Calculated properties

crystal; space group; method; remark; electron effective mass [electron masses]
La₂Si₂O₇; C2/m; mBJ; doubtful; 8.49
K₂Pb₂AsSb; P3m1; OFR2; -; 0.28